Formula  Theory  Thermodynamically stable charge state with the Fermi level at mid-gap [e]  Highest stable charge state [e]  Minimum stable defect charge q$_{min}$ [e]
Ti on Mo's site in free-standing monolayer MoS2 (2H) under 2% biaxial compression  dielectric-dependent range-separated hybrid r²SCAN  -1  1  -2
carbon-for-tellurium substitution paired with a neighbouring tellurium vacancy within the same tellurium sublayer of free-standing 1L 2H-MoTe$_{2}$  hybrid DFT (HSE06)  0.00  0.00  -1